First-principles data

an O vacancy in amorphous In-Zn oxide (In:Zn = 1:2), 156-atom sample no. 4 | DD-PBE0 (remark: a learned potential made the glass; not checked against measurements) | CTL (+2/0) depth from the CBM, most stable site at each charge -0.24 eV
one Cl atom replacing one O atom in amorphous In-Ga-Zn oxide (In:Ga:Zn atomic ratio 2:3:1), at an O site originally bonded to Ga at 1.87 Å, Ga at 2.04 Å, In at 2.26 Å, In at 2.41 Å | DD-PBE0 (remark: a learned potential made the glass; not checked against measurements; one site in one model; may include the glass's own relaxation) | E_CBM - E(+1/-1) -0.40 eV
interstitial oxygen in low-density amorphous InGaZnO4 (5.53 g/cm³), at a site where it rests at charge 0 as a peroxide ion, with O bonded to Zn at 1.89 Å, In at 2.10 Å, and O bonded to Ga at 1.88 Å, Zn at 2.13 Å | DD-PBE0 (remark: a learned potential made the glass; not checked against measurements, and a related check on crystals missed; one site in one model; includes a lasting rearrangement of the glass) | E_CBM - E(0/-2) 1.33 eV | E(0/-2) - E_VBM 2.18 eV
N dopant at the O site of amorphous Ga-Zn-O with cation ratio Ga:Zn = 1:1, at an O site originally bonded to Ga at 1.83 Å, Ga at 1.84 Å, Zn at 1.98 Å | DD-PBE0 (remark: a learned potential made the glass; not checked against measurements, and a related check on crystals missed; one site in one model) | E_CBM - E(+1/-1) 2.57 eV | E(+1/-1) - E_VBM 1.78 eV
one F atom replacing one O atom in amorphous In-Ga-Zn oxide (In:Ga:Zn atomic ratio 1:2:1), at an O site originally bonded to Ga at 1.85 Å, Zn at 1.94 Å, In at 2.27 Å | HISS (remark: a learned potential made the glass; not checked against measurements; one site in one model) | E_CBM - E(+1/-1) -0.42 eV
N dopant at the O site of amorphous In-Ga-O with cation ratio In:Ga = 1:5, at an O site originally bonded to Ga at 1.89 Å, Ga at 1.93 Å, Ga at 2.06 Å, Ga at 2.28 Å | DD-PBE0 (remark: a learned potential made the glass; not checked against measurements, and a related check on crystals missed; a single hole may be bound too weakly; one site in one model) | E_CBM - E(0/-1) 1.83 eV | E(0/-1) - E_VBM 2.51 eV
an interstitial O2 molecule in amorphous In-Ga-Zn oxide (In:Ga:Zn = 5:1:3), mean over sites beside voids | DD-PBE0 (remark: a learned potential made the glass; not checked against measurements, and a related check on crystals missed) | E_CBM - E(0/-1) 0.81 eV | E_CBM - E(-1/-2) 0.43 eV
O_i defect in amorphous In-Ga-Zn oxide, cation ratio In:Ga:Zn = 2:1:3, at a site where it rests at charge 0 as a peroxide ion, with O bonded to Zn at 2.14 Å, In at 2.27 Å, In at 2.34 Å, and O bonded to Zn at 2.06 Å, Zn at 2.07 Å, Ga at 2.23 Å | DD-PBE0 (remark: a learned potential made the glass; not checked against measurements, and a related check on crystals missed; a single hole may be bound too weakly; one site in one model) | E_CBM - E(0/-1) -0.02 eV | E(0/-1) - E_VBM 3.03 eV
one N atom replacing one O atom in amorphous In-Ga-Zn oxide (In:Ga:Zn atomic ratio 1:4:1), at an O site originally bonded to Ga at 1.81 Å, Ga at 1.93 Å, Ga at 1.94 Å | HSE (remark: a learned potential made the glass; not checked against measurements, and a related check on crystals missed; a single hole may be bound too weakly; one site in one model; includes a lasting rearrangement of the glass) | E_CBM - E(0/-1) 1.72 eV | E(0/-1) - E_VBM 1.48 eV
Cl dopant at the O site of amorphous In-Zn-O with cation ratio In:Zn = 1:1, at an O site originally bonded to Zn at 1.96 Å, In at 2.09 Å, In at 2.14 Å, Zn at 2.22 Å | DD-PBE0 (remark: a learned potential made the glass; not checked against measurements; one site in one model; includes a lasting rearrangement of the glass) | E_CBM - E(+1/-1) -0.86 eV
vacancy of B beside an adatom of H in free-standing monolayer h-BN | dielectric-dependent range-separated hybrid r2SCAN (remark: the conduction band edge is a weakly bound state; an unsure charge correction; such values missed their lab check) | E_CBM - E(-1/-2) 0.80 eV
(O2)_i in a-InZnO (In:Zn = 2:1), at a site beside a void where it rests at charge 0 as a triplet O2 molecule, with O bonded to no metal, and O bonded to no metal | HSE (remark: a learned potential made the glass; not checked against measurements, and a related check on crystals missed; one site in one model) | E_CBM - E(0/-2) 0.50 eV | E_CBM - E(0/-1) 0.80 eV | E_CBM - E(-1/-2) 0.20 eV
(O2)_i in a-GaZnO (Ga:Zn = 1:2), at a site beside a void where it rests at charge 0 as a triplet O2 molecule, with O bonded to no metal, and O bonded to no metal | r²SCAN (remark: a learned potential made the glass; not checked against measurements, and a related check on crystals missed; one site in one model; includes a lasting rearrangement of the glass) | E_CBM - E(0/-1) 0.26 eV | E_CBM - E(-1/-2) 0.45 eV
one Cl atom replacing one O atom in amorphous In-Ga-Zn oxide (In:Ga:Zn atomic ratio 5:1:6), at an O site originally bonded to Ga at 1.84 Å, In at 2.06 Å, In at 2.16 Å | DD-PBE0 (remark: a learned potential made the glass; not checked against measurements; one site in one model; the ion has left its site, so it's more like an interstitial near a neutral vacancy) | E_CBM - E(+1/-1) -0.28 eV
one N atom replacing one O atom in amorphous In-Ga-Zn oxide (In:Ga:Zn atomic ratio 4:1:1), at an O site originally bonded to In at 2.07 Å, In at 2.10 Å, In at 2.23 Å | r²SCAN (remark: a learned potential made the glass; not checked against measurements, and a related check on crystals missed; a single hole may be bound too weakly; one site in one model) | E_CBM - E(+1/0) -0.10 eV | E_CBM - E(0/-1) 0.08 eV | E(+1/0) - E_VBM 1.21 eV | E(0/-1) - E_VBM 1.03 eV
one N atom replacing one O atom in amorphous In-Ga-Zn oxide (In:Ga:Zn atomic ratio 2:1:1), at an O site originally bonded to Ga at 1.83 Å, Ga at 1.84 Å, Zn at 2.03 Å | HISS (remark: a learned potential made the glass; not checked against measurements, and a related check on crystals missed; a single hole may be bound too weakly; one site in one model) | E_CBM - E(+1/0) 1.21 eV | E_CBM - E(0/-1) 1.25 eV | E(+1/0) - E_VBM 2.18 eV | E(0/-1) - E_VBM 2.14 eV
one N atom replacing one O atom in amorphous In-Ga-Zn oxide (In:Ga:Zn atomic ratio 2:2:1), at an O site originally bonded to Ga at 1.89 Å, In at 2.08 Å, In at 2.09 Å | HISS (remark: a learned potential made the glass; not checked against measurements, and a related check on crystals missed; a single hole may be bound too weakly; one site in one model) | E_CBM - E(+1/0) 0.48 eV | E_CBM - E(0/-1) 1.36 eV | E(+1/0) - E_VBM 3.03 eV | E(0/-1) - E_VBM 2.14 eV
oxygen vacancy (V_O) in amorphous indium gallium oxide with In:Ga = 2:1, 180-atom sample no. 3 | HSE06 (relaxed in HSE06) (remark: a learned potential made the glass; not checked against measurements; the RPA puts such levels lower in energy) | CTL (+2/0) depth from the CBM, most stable site at each charge -0.34 eV
H_i in amorphous In2O3, mean over sites | HSE (remark: a learned potential made the glass; not checked against measurements; the RPA puts such levels lower in energy) | charge transition level ε(+1/-1) below the CBM with the -1 state restricted to the hydride -1.44 eV
N dopant at the O site of amorphous Ga-Zn-O with cation ratio Ga:Zn = 5:1, at an O site originally bonded to Ga at 1.83 Å, Ga at 1.84 Å, Ga at 1.92 Å | HSE06 (relaxed in HSE06) (remark: a learned potential made the glass; not checked against measurements, and a related check on crystals missed; the RPA puts such levels lower in energy; one site in one model) | E_CBM - E(+1/-1) 2.03 eV
interstitial O in amorphous In-Zn-O with an In/Zn atomic ratio of 1/3, at a site where it rests at charge 0 as a peroxide ion, with O bonded to Zn at 2.00 Å, Zn at 2.08 Å, Zn at 2.22 Å, and O bonded to Zn at 2.04 Å, In at 2.13 Å, Zn at 2.13 Å | DD-PBE0 (remark: a learned potential made the glass; not checked against measurements, and a related check on crystals missed; a single hole may be bound too weakly; one site in one model; a lower form of another sort isn't counted) | E_CBM - E(0/-1) 0.64 eV | E_CBM - E(-1/-2) 1.12 eV | E(0/-1) - E_VBM 2.00 eV | E(-1/-2) - E_VBM 1.52 eV
one N atom replacing one O atom in amorphous In-Ga-Zn oxide (In:Ga:Zn atomic ratio 1:3:2), at an O site originally bonded to Ga at 1.82 Å, Ga at 1.83 Å, Zn at 1.99 Å | HSE06 (relaxed in HSE06) (remark: a learned potential made the glass; not checked against measurements, and a related check on crystals missed; the RPA puts such levels lower in energy; one site in one model) | E_CBM - E(+1/-1) 1.27 eV
missing oxygen atom in the amorphous Ga2O3 network, 180-atom sample no. 2 | r²SCAN (remark: a learned potential made the glass; not checked against measurements; the RPA puts such levels lower in energy) | CTL (+2/0) depth from the CBM, most stable site at each charge 0.00 eV
interstitial O in amorphous In-Zn oxide (In:Zn = 5:1), at a site where it rests at charge 0 as a peroxide ion, with O bonded to In at 2.19 Å, In at 2.20 Å, In at 2.64 Å, and O bonded to In at 2.13 Å, In at 2.29 Å | HSE (remark: a learned potential made the glass; not checked against measurements, and a related check on crystals missed; a single hole may be bound too weakly; one site in one model; includes a lasting rearrangement of the glass) | E_CBM - E(0/-1) -0.10 eV | E(0/-1) - E_VBM 2.01 eV